Simulation summary

Crystal, Symmetry, Method, Result
CuAl3As2Se2, P-4m2, DFT (r2SCAN), shear modulus G 37 GPa; Young's modulus 95 GPa
Cu₂C₃S₃, "P1̄, No. 2", r²SCAN+rVV10, average volume per atom 14.3 Å³ per atom